First-principles data

Calculations on tetragonal CaZnSi2N4 (space group I-4, #82) with DFT (LDA) yield a calculated largest E_g near the Fermi energy of 2.733 eV and a calculated HOMO-LUMO energy gap ΔE_HL of 2.733 eV. With DFT-HSE06, we obtain for a neutral O vacancy (site 4 of 6) in Ca4LuB3O10 (space group Cm) (36-atom cell) a calculated largest E_g near the Fermi energy of 3.638 eV and a calculated HOMO-LUMO energy gap ΔE_HL of 3.638 eV. With mBEEF, we obtain for Se substituting for As (site 2 of 5) in InAl5As5Sb (space group Pm) (1 in 20) a calculated largest E_g near the Fermi energy of 1.332 eV and a calculated HOMO-LUMO energy gap ΔE_HL of 0.000 eV. With vdW-DF-cx, we obtain for a neutral magnesium vacancy defect (Vac_Mg) in orthorhombic Mg2GeO4 (space group Fddd, #70) (28-atom cell) a calculated largest E_g near the Fermi energy of 3.391 eV and a calculated HOMO-LUMO energy gap ΔE_HL of 0.000 eV. As measured, Mg2GeO4 (spinel, Fd-3m) has an optical gap of 5.1 eV (film, spectroscopic ellipsometry). Calculations on a neutral copper vacancy defect (Vac_Cu) in rhombohedral CuInHf2O6 (space group R3, #146) (70-atom cell) with DD-r2SCANH yield a calculated largest E_g near the Fermi energy of 2.809 eV, a calculated HOMO-LUMO energy gap ΔE_HL of 0.686 eV, a total spin moment m_s of the cell of 1 μB and a largest atomic spin magnetic moment of 0.257 μB. With DFT-PBEsol, we obtain for neutral yttrium on the zinc site (Y_Zn) in orthorhombic YInZnS3 (space group Cmcm, #63) (36-atom cell) (remark: doubtful: two programs disagree under PBEsol) a calculated largest E_g near the Fermi energy of 0.451 eV. With PBEsol0, we obtain for neutral interstitial barium (Ba_i) in trigonal Ba2SrBr6 (space group P31m, #157) (27-atom cell) a calculated largest E_g near the Fermi energy of 4.278 eV. With rMS-RPBEl, we obtain for gillardite (H6Cu3NiO6Cl2) a calculated largest E_g near the Fermi energy of 0.721 eV and a calculated HOMO-LUMO energy gap ΔE_HL of 0.721 eV. With DFT-HSE06, we obtain for indium replacing zinc (In_Zn) in LiNbO3-type ZnSnO3 (space group R3c, #161) (1 in 8) a calculated largest E_g near the Fermi energy of 2.595 eV and a calculated HOMO-LUMO energy gap ΔE_HL of 0.000 eV. Measurements on undoped ZnSnO3 (R3c) find a band gap of 3.4 eV. With DD-r2SCANH, we obtain for a neutral antimony vacancy defect (Vac_Sb) in rhombohedral YCd2SbO6 (space group R3, #146) (40-atom cell) (remark: doubtful) a calculated largest E_g near the Fermi energy of 2.024 eV. Calculations on nickel replacing copper (Ni_Cu) (site 2 of 3) in monoclinic ScCu2InO4 (space group C2/m, #12) (1 in 8) with DFT-HSE06 yield a calculated largest E_g near the Fermi energy of 2.030 eV, a calculated HOMO-LUMO energy gap ΔE_HL of 2.030 eV, a total spin moment m_s of the cell of 1 μB and a largest atomic spin magnetic moment of 1.012 μB. With evGW0@r2SCAN, we obtain for a neutral Te vacancy (site 1 of 3) in Cd6STe5 (space group C222) (24-atom cell) a calculated largest E_g near the Fermi energy of 1.808 eV and a calculated HOMO-LUMO energy gap ΔE_HL of 1.808 eV.